First-principles data

Within HSE06, Ag_i in ordered ZnSe0.25S0.75 (P-43m) (an ordered alloy) (remark: a lower state may be missing; a further charge may be stable; a charge may not be stable; this method missed its lab check) is found to have a most positive stable charge state of 1 e and a minimum stable charge q_min of -1 e. Ag_Zn in ordered Mg0.5Zn0.5Se (P-4m2) (an ordered alloy) was studied in r2SCAN+rVV10 with HSE06 band edges (remark: a further charge may be stable; this method missed its lab check), where its most positive stable charge state equals 0.00 e and its minimum stable charge q_min equals -1 e. Li_Mg in ordered Mg0.75Cd0.25Te (P-43m) (an ordered alloy) was studied in r2SCAN+rVV10 with HSE06 band edges (remark: this method missed its lab check), where its most positive stable charge state equals 1 e and its minimum stable charge q_min equals -1 e. Within r2SCAN with HSE06 band edges, Ag on Ti's site in cubic SrTiO3 (Pm-3m) is found to have a most positive stable charge state of 1 e and a minimum stable charge q_min of -3 e. Within HSE06, Re_Zn in inverse spinel O4SnZn2 (P4122) (on the 4a site with 6 O neighbours at a mean 2.13 Å) (remark: a further charge may be stable) is found to have a most positive stable charge state of 4 e and a minimum stable charge q_min of 0.00 e. Zr_Ga in ordered Ga0.875Al0.125As (F-43m) (an ordered alloy, on the 24g site with 4 As neighbours at a mean 2.46 Å) was studied in DD-RSH-CAM (remark: this method missed its lab check), where its most positive stable charge state equals 1 e and its minimum stable charge q_min equals 0.00 e. Within HSE06, Pb on Bi's site in rhombohedral Bi2Te3 (R-3m) (remark: this method missed its lab check) is found to have a most positive stable charge state of 0.00 e and a minimum stable charge q_min of -1 e. Within HSE06, Ca_Al in ordered In0.25Al0.75As (P-43m) (an ordered alloy) (remark: a further charge may be stable; not checked against measurements) is found to have a most positive stable charge state of 0.00 e and a minimum stable charge q_min of -1 e.